Task: estimate the r2SCAN+rVV10 result for hcp Xe (space group P63/mmc).
Answer: avg. Bader vol. (Xe) 55.5 Å³

Q: What does r²SCAN give for LaAgHg (space group P-6m2)?
A: The real part of the dielectric constant at a wavelength of 633 nm is -13 and the imaginary relative permittivity (2nk) at 633 nm is 12.

Task: estimate the r²SCAN result for Ba6CmO8 (space group Fm-3m).
Answer: E_form -2.82 eV atom⁻¹

Q: What does r²SCAN give for Rh3AuGe4 (space group Pm)?
A: The g(E_F) is 0.19 per eV per atom.

Task: estimate the r²SCAN result for tetragonal La5Fe2Au (space group I4/mcm).
Answer: volume per atom 28.1 Å3/atom

Task: estimate the r2SCAN+rVV10 result for Zr3Te4 (space group P63/m).
Answer: mean Bader charge on zirconium atoms 1.49 e and mean Bader charge on tellurium atoms -1.12 e

Q: What does r2SCAN+rVV10 give for orthorhombic Ba2TiSe4 (space group Pnma)?
A: The conduction-band density-of-states effective mass is 1.2 m_e, the effective density of states in the conduction band at room temperature is 3.5e+19 per cm³, the gap to the next-higher conduction band is 0.06 eV, the effective mass of holes is 0.88 m_e, the valence band DOS mass is 1.1 m_e and the effective DOS N_v (T = 300 K) is 3e+19 per cm³.

Task: estimate the r2SCAN + spin-orbit coupling result for monoclinic potassium metathiosilicate (space group C2/m).
Answer: r2SCAN gap with SOC 3.11 eV

Task: estimate the r²SCAN result for tetragonal Sc5CuAl4 (space group P4/mmm).
Answer: L* 79, CIE 1976 a* coordinate -2, CIE b* 3 and metric chroma C*_ab 4

Task: estimate the r2SCAN+U result for Li5Mn3Fe2O10 (space group P-1).
Answer: volume per atom 9.1 Å3/atom

Q: What does r2SCAN+rVV10 give for monoclinic Y5Bi2 (space group C2/c)?
A: The total m_s (with SOC) is 2.71 μB per formula unit.

Q: What does r²SCAN give for rhombohedral Sr2MgAg16 (space group R3m)?
A: The mean Bader charge on strontium atoms is 1.43 e, the mean Bader charge on magnesium atoms is 1.48 e and the mean Bader charge on silver atoms is -0.27 e.

Task: estimate the r²SCAN result for trigonal Ti10BBi6 (space group P-31m).
Answer: bulk resistivity times mean free path along the axis where the product is largest 38.7 ×10⁻¹⁶ Ω m² and degree of spin polarization of the current -22 %

Task: estimate the r2SCAN+rVV10 result for monoclinic RbNaZrTe3 (space group C2/c).
Answer: V_zz(Rb) -1.82 ×10²¹ V/m², asymmetry parameter of the electric field gradient at Rb 0.59, Rb quadrupolar coupling magnitude 5.89 MHz, highest NQR transition frequency for Rb 3.11 MHz, V_zz(Na) -0.43 ×10²¹ V/m² and asymmetry parameter of the electric field gradient at Na 0.08

Task: estimate the r2SCAN+rVV10 result for monoclinic C8H20Cl4N2Pb (space group P21/c).
Answer: in-plane electron mass 0.42 m_e, conduction-band density-of-states effective mass 1.2 m_e, effective density of states in the conduction band at room temperature 3.3e+19 per cm³, gap to the next-higher conduction band 0.17 eV, effective mass of holes 0.70 m_e and in-plane hole mass 0.47 m_e

Task: estimate the r²SCAN result for cubic ZrFe4Ag (space group F-43m).
Answer: number of electrons in occupied 4d states per Zr atom 3.3, band center ε_4d − E_F of occupied Zr states -2.29 eV, number of electrons in occupied 3d states per Fe atom 6.8, band center ε_3d − E_F of occupied Fe states -2.49 eV, number of electrons in occupied 4d states per Ag atom 9.7 and band center ε_4d − E_F of occupied Ag states -5.27 eV

Q: What does r²SCAN give for tetragonal MoFeRhPt (space group I-4m2)?
A: The net magnetic moment μ is 0.62 μB per atom.

Task: estimate the r²SCAN result for rhombohedral La9AlGe3S21 (space group R3).
Answer: m* of holes parallel to the (001) plane 2.8 m_e and hole effective mass along [001] 1.3 m_e

Task: estimate the r2SCAN+rVV10 result for LaBi3Te6 (space group P21/m).
Answer: avg. Bader vol. (La) 23.4 Å³, avg. Bader vol. (Bi) 27.6 Å³ and avg. Bader vol. (Te) 41.7 Å³

Q: What does r²SCAN give for PbRu2O6 (space group P-31m)?
A: The conduction-band density-of-states effective mass is 4.0 m_e, the effective density of states in the conduction band at room temperature is 2e+20 per cm³, the CB1–CB2 separation within the CBM spin channel is 0.09 eV, the effective mass of holes is 0.72 m_e, the valence band DOS mass is 0.70 m_e and the effective DOS N_v (T = 300 K) is 1.5e+19 per cm³.

Task: estimate the r²SCAN result for orthorhombic Ti4InN (space group Cmcm).
Answer: number of electrons in occupied 3d states per Ti atom 2.8, band center ε_3d − E_F of occupied Ti states -1.64 eV, number of electrons in occupied 5s states per In atom 1.2, band center ε_5s − E_F of occupied In states -6.62 eV, number of electrons in occupied 5p states per In atom 2.7 and band center ε_5p − E_F of occupied In states -2.57 eV

Q: What does r²SCAN give for Pt4Cu4Au5 (space group I4/m)?
A: The L* is 83, the CIE 1976 a* coordinate is 1, the CIE b* is 6 and the metric chroma C*_ab is 6.

Q: What does r2SCAN+rVV10 give for AgRuF7 (space group P21/c)?
A: The elastic constant C46 is -0.9 GPa.

Q: What does r²SCAN give for AgZnGa (space group C2/m)?
A: The L* is 89, the CIE 1976 a* coordinate is 0.00, the CIE b* is 2 and the metric chroma C*_ab is 2.